Relaxed structures from a DFT study of the aqueous cleavage of the Si-N bond of Si(NH2)2F-NHSiH3 (a cluster model of silicon nitride) by HF2⁻; 1 further explicit water

They can include metastable forms and fragments. Learned potentials proposed many of the starting structures.

An intermediate (3 F, 11 H, 3 N, 1 O and 2 Si atoms, charge -1, singlet), relaxed in B3LYP-D4 in a continuum of water:
20
pbc="F F F"
N 0.043 -1.316 -0.209
Si 0.051 0.642 -0.297
N -1.724 0.519 -1.109
F 0.694 0.5 -1.873
N 1.66 0.728 0.478
Si 2.008 0.826 2.144
F -0.742 0.645 1.224
F -0.146 2.336 -0.471
O -2.366 -2.162 -1.281
H -0.813 -1.771 -0.628
H 0.863 -1.687 -0.695
H -1.732 0.983 -2.02
H -2.064 -0.473 -1.255
H 2.45 0.841 -0.152
H 1.525 -0.352 2.923
H 1.444 2.021 2.841
H 3.487 0.889 2.321
H -2.338 -2.54 -2.172
H 0.118 -1.628 0.762
H -2.418 0.999 -0.532
